DFT results

## Ni-Zn-Ga-Al compound Ni3ZnGaAl (space group P3m1), (11-20) surface
RPBE results
remark: on (11−20), next to Al and Ni
RPBE energy of H2 fragments coadsorbed on neighboring sites: -0.49 eV